Calculated properties

HSE06 run on Bi4Ge3O12 (I-43d) finished: formation enthalpy = -1.47 eV/atom
r2SCAN run on orthorhombic perovskite CoCaO3, (011) facet finished: work function Φ = 5.60 eV
r2SCAN run on Li5Cu2Al2 intermetallic (P-3m1), spin-orbit: if heavy finished: line resistivity at 8 nm linewidth and 300 K (square cross-section, r2SCAN with any spin-orbit coupling correction) = 16.8 μΩ cm
r2SCAN+U run on tantalum vanadium oxide Ta2V4O9 (P-1) finished: volume per atom = 11.2 Å^3/atom
r2SCAN+rVV10 run on zinc arsenide ZnAs2 (P4_12_12), temperature: 300 finished: c-axis κ_lat at room temperature from first-principles Boltzmann transport (r²SCAN) = 9.43 W m-1 K-1
phonons alone in r2SCAN, at 300 K run on ScZrPd6 intermetallic (P4/mmm), spin-orbit: if heavy finished: phonon-limited electrical resistivity at room temperature (r2SCAN, including any spin-orbit correction) = 6.74 μΩ cm, electron mean free path λ at room temperature (r2SCAN, with any SOC correction) = 37.9 nm
r2SCAN run on molybdenum oxide MoO2 (I4_1/a) finished: K_0 = 285 GPa
HSE06+D3 run on barium strontium hydride BaSr2H6 (P-3m1) finished: calculated E_g (direct) = 3.19 eV, calculated electronic band gap E_g with SOC included = 1.78 eV, theoretical density = 3.40 g/cm3, energy above the lowest-energy combination of other phases = 57 meV/atom
HSE06 run on Sc4In2O9 (P-3c1) finished: volume per atom = 12.0 Å^3/atom
r2SCAN+U run on zinc nickel oxide ZnNi3O5 (Pbcm) (remark: the magnetic order is undecided) finished: maximum on-site magnetic moment = 1.43 μB, μ_0M_s = 0.56 T, absolute spin polarisation at the Fermi level = 100 %, energy of the lowest non-ferromagnetic order relative to the ferromagnetic state = 0.0 meV per magnetic atom
r2SCAN, for the best-conducting or the mean polarisation run on niobium nitride Nb2N3 (Pnma) (remark: above a zero of ε1 at 0.76 eV that is too damped to count) finished: energy of the first plasmon for the polarisation of highest conductivity or averaged over polarisations = 13.81 eV
r2SCAN+rVV10 run on aluminum selenide Al3Se4 (P-3m1) finished: theoretical density = 4.26 g/cm3, energy above the lowest-energy combination of other phases = 133 meV/atom, cohesive energy = 3.96 eV/atom, density of states at the Fermi level = 0.17 per eV per atom